Computed values

| formula | case | method | remark | result |
|---|---|---|---|---|
| InGaZnO4 in the amorphous state | Ga atom (neighbours O at 1.83, 1.83 and 1.88 Å; H at 1.55 Å; nearest metal Zn at 2.90 Å; 1.55 Å from the defect) at an O vacancy holding one H (charge -1; as H on metal; the missing O was bonded to 1 In, 1 Ga and 2 Zn; nearest metals Ga at 2.0 Å, In at 2.1 Å, Zn at 2.3 Å, Zn at 2.4 Å and In at 3.6 Å) | r2SCAN meta-GGA | not checked against measurements; a learned potential made the glass; it may ionize in a larger cell; metals trap two of the electrons, and in HSE06 such forms are almost never as stable as charge +1; without the cell's charged background, about 0.2 eV higher per unit of positive charge; with the core hole its sign may differ | Ga 1s binding energy shift without final-state effects, relative to the Ga average in the defect-free film 0.07 eV; initial-state contribution to the Ga 1s binding energy shift, referenced to the same atom with no defect present -0.14 eV |
| amorphous SiO2 surface with an OH density of 4.1 nm⁻² | reaction [C4H9O3P]H* + MoO2Cl2 → [C4H9O3P]MoO2Cl* + HCl at a full inhibitor layer of butylphosphonic acid (bound by BuPO3H2 + OH* → PC4H10O3* + H2O; 3.4 per nm²), 1.45 nm² cell | HSE06-D3(BJ)//r²SCAN+rVV10 | not checked against measurements; a chelated product may be lower; one patch of a glass that a learned potential made; the slab has a lower form | ΔE, separated reactants → adsorbed products -0.46 eV; ΔE_rxn (separated reactants → separated products) -0.39 eV |